Calculated properties

When WS2 (space group P-6m2) is calculated with r2SCAN+rVV10, the W 5d electron count per atom (filled states) is 4.9, the W 5d-band center vs. VBM (occupied states) is -3.93 eV, the S 3p electron count per atom (filled states) is 4.3 and the S 3p-band center vs. VBM (occupied states) is -4.17 eV.